Calculated properties

According to LAK, BiMnO3 (C2/c) has a formation energy of -1.70 eV atom⁻¹.